Computed values

Crystal, Space group, Functional, Calculated widest gap near the Fermi level [eV], Calculated gap between filled and empty levels [eV]
tetragonal AgZn2AlTe4, "I-42m, No. 121", evGW0@r²SCAN, 2.129, 2.129